We ran GGA-PBEsol on a film with its surfaces parallel to the (001) planes of FeNi2 (about 9 Å thick, with Co for the outermost Fe) and found that its mean NN distance is 2.412 Å, its height difference Δz between the highest and lowest atoms is 6.876 Å and its shortest interatomic distance between a substituted site and the remainder of the film is 2.405 Å.

When the BaO4Te (001) surface (space group P21/c, no. 14) (6.8 Å film) is calculated with HSE, the mean NN distance is 2.011 Å, the separation of the film's two opposite outermost atomic planes is 4.751 Å and the closest atom–atom distance is 1.827 Å.

We ran HSE on the MgO3Zn2 (11-20) surface (space group P-3m1, no. 164) (6.0 Å film) and found that its mean NN distance is 1.988 Å, its separation of the film's two opposite outermost atomic planes is 4.482 Å and its closest atom–atom distance is 1.967 Å.

When the CuFePd3 (010) surface (space group Cmcm, no. 63) (8.9 Å film) is calculated with r²SCAN, the mean NN distance is 2.582 Å, the separation of the film's two opposite outermost atomic planes is 6.837 Å and the closest atom–atom distance is 2.564 Å.

When the As8Pd3Rh (0001) surface (space group R-3, no. 148) (3.5 Å film) is calculated with r²SCAN, the mean NN distance is 2.534 Å, the separation of the film's two opposite outermost atomic planes is 1.583 Å and the closest atom–atom distance is 2.508 Å.

When a film with its surfaces parallel to the (001) planes of Br2Pb3S2 (about 8 Å thick (on the ordered crystal's own axes), with Cl for the outermost Br) is calculated with GGA-PBEsol, the mean NN distance is 2.758 Å, the height difference Δz between the highest and lowest atoms is 5.090 Å and the shortest interatomic distance between a substituted site and the remainder of the film is 2.860 Å.

When the Al3NbTi2 (11-20) surface (space group P-3m1, no. 164) (9.0 Å film) is calculated with GGA-PBEsol, the mean NN distance is 2.662 Å, the separation of the film's two opposite outermost atomic planes is 7.149 Å and the closest atom–atom distance is 2.605 Å.

We ran r²SCAN on the Pd2TiZn3 (110) surface (space group P4mm, no. 99) (6.7 Å film) and found that its mean NN distance is 2.585 Å, its separation of the film's two opposite outermost atomic planes is 4.792 Å and its closest atom–atom distance is 2.522 Å.

We ran GGA-PBEsol on the (10-10) surface of ErAgSi (space group P-62m) (6.0 Å film) and found that its mean NN distance is 2.700 Å, its separation of the film's two opposite outermost atomic planes is 4.955 Å and its closest atom–atom distance is 2.593 Å.

When the (10-10) surface of Y3Pd2Sn3 (space group P-62m) (19.6 Å film) is calculated with r²SCAN, the mean NN distance is 2.882 Å, the separation of the film's two opposite outermost atomic planes is 17.86 Å and the closest atom–atom distance is 2.753 Å.

When the ordered GaP0.5Sb0.5 (110) surface (space group I-42d, no. 122) (16.3 Å film) is calculated with HSE, the mean NN distance is 2.432 Å, the separation of the film's two opposite outermost atomic planes is 15.01 Å and the closest atom–atom distance is 2.313 Å.

When the GaPdPr (010) surface (space group Pnma, no. 62) (4.5 Å film) is calculated with GGA-PBEsol, the mean NN distance is 2.623 Å, the separation of the film's two opposite outermost atomic planes is 2.286 Å and the closest atom–atom distance is 2.501 Å.

We ran r²SCAN on the AuCu5Sn6 (11-20) surface (space group P-31m, no. 162) (3.6 Å film) and found that its mean NN distance is 2.566 Å, its separation of the film's two opposite outermost atomic planes is 1.836 Å and its closest atom–atom distance is 2.561 Å.

When the (11-20) surface of Ti2Ru4PtAl3 (space group R3m) (4.3 Å film) is calculated with r²SCAN, the mean NN distance is 2.485 Å, the separation of the film's two opposite outermost atomic planes is 2.192 Å and the closest atom–atom distance is 2.390 Å.

When the AlNiTi2 (100) surface (space group I4/mmm, no. 139) (4.1 Å film) is calculated with r²SCAN, the mean NN distance is 2.450 Å, the separation of the film's two opposite outermost atomic planes is 2.013 Å and the closest atom–atom distance is 2.350 Å.

We ran r²SCAN on the In2NiY (001) surface (space group Cmcm, no. 63) (7.3 Å film) and found that its mean NN distance is 2.683 Å, its separation of the film's two opposite outermost atomic planes is 6.479 Å and its closest atom–atom distance is 2.608 Å.

We ran GGA-PBEsol on the (11-20) surface of InSbO3 (space group R3m) (8.9 Å film) and found that its mean NN distance is 2.006 Å, its separation of the film's two opposite outermost atomic planes is 8.544 Å and its closest atom–atom distance is 1.943 Å.

We ran HSE on the BaBiCuTe3 (010) surface (space group P21/m, no. 11) (13.2 Å film) and found that its mean NN distance is 2.886 Å, its separation of the film's two opposite outermost atomic planes is 11.77 Å and its closest atom–atom distance is 2.569 Å.

We ran r²SCAN on the Ag4Cu3 (100) surface (space group I4mm, no. 107) (4.2 Å film) and found that its mean NN distance is 2.576 Å, its separation of the film's two opposite outermost atomic planes is 3.575 Å and its closest atom–atom distance is 2.329 Å.

We ran r²SCAN+D3(BJ) on a freestanding sheet of HfTe (space group P4/nmm, no. 129) (3 layers) and found that its mean NN distance is 2.936 Å, its height difference Δz between the highest and lowest atoms is 18.89 Å and its average spacing between neighboring layers is 7.250 Å.

We ran HSE on the CsF6LiTi (11-20) surface (space group P312, no. 149) (5.3 Å film) and found that its mean NN distance is 1.970 Å, its separation of the film's two opposite outermost atomic planes is 6.153 Å and its closest atom–atom distance is 1.772 Å.

We ran r²SCAN on the (110) surface of Ru2AlSi (space group P4/mmm) (4.1 Å film) and found that its mean NN distance is 2.456 Å, its separation of the film's two opposite outermost atomic planes is 2.099 Å and its closest atom–atom distance is 2.426 Å.

When the (010) surface of Au2GeBi2 (space group P-1) (6.0 Å film) is calculated with GGA-PBEsol, the mean NN distance is 2.721 Å, the separation of the film's two opposite outermost atomic planes is 4.259 Å and the closest atom–atom distance is 2.559 Å.

We ran GGA-PBEsol on the CoNi4Pd (11-20) surface (space group P3m1, no. 156) (7.6 Å film) and found that its mean NN distance is 2.374 Å, its separation of the film's two opposite outermost atomic planes is 6.884 Å and its closest atom–atom distance is 2.303 Å.

We ran r²SCAN on the O4PtRu (010) surface (space group P21/c, no. 14) (9.0 Å film) and found that its mean NN distance is 1.926 Å, its separation of the film's two opposite outermost atomic planes is 8.753 Å and its closest atom–atom distance is 1.848 Å.

We ran HSE on the AgI2Tl (100) surface (space group I4/mcm, no. 140) (4.1 Å film) and found that its mean NN distance is 3.054 Å, its separation of the film's two opposite outermost atomic planes is 2.656 Å and its closest atom–atom distance is 2.918 Å.

We ran r²SCAN on the (11-20) surface of Ta4Mo3 (space group R3m) (9.1 Å film) and found that its mean NN distance is 2.690 Å, its separation of the film's two opposite outermost atomic planes is 6.921 Å and its closest atom–atom distance is 2.638 Å.

When the Ag2Al2Ba (100) surface (space group P4/nmm, no. 129) (9.2 Å film) is calculated with r²SCAN, the mean NN distance is 2.792 Å, the separation of the film's two opposite outermost atomic planes is 7.187 Å and the closest atom–atom distance is 2.552 Å.

We ran r²SCAN on the B2CLu (010) surface (space group Pbam, no. 55) (13.5 Å film) and found that its mean NN distance is 1.793 Å, its separation of the film's two opposite outermost atomic planes is 12.94 Å and its closest atom–atom distance is 1.488 Å.

When the (110) surface of NbCrN (space group P4/nmm) (10.6 Å film) is calculated with r²SCAN, the mean NN distance is 2.046 Å, the separation of the film's two opposite outermost atomic planes is 8.916 Å and the closest atom–atom distance is 1.983 Å.

We ran GGA-PBEsol on the Fe2Ni3Pt2 (100) surface (space group C2/m, no. 12) (8.1 Å film) and found that its mean NN distance is 2.481 Å, its separation of the film's two opposite outermost atomic planes is 7.129 Å and its closest atom–atom distance is 2.463 Å.

When the SZr (100) surface (space group P4/nmm, no. 129) (8.9 Å film) is calculated with r²SCAN, the mean NN distance is 2.552 Å, the separation of the film's two opposite outermost atomic planes is 7.561 Å and the closest atom–atom distance is 2.497 Å.